Simulation summary

Cd2Fe3Si [R-3m] was studied in HISS, where its lowest optical phonon frequency at Γ (imaginary shown as negative) equals 109.7 1/cm.